{"compound": "TaNbAl6", "space_group": "#12", "method": "PBEsol", "volume [Å³ per atom]": 15.6}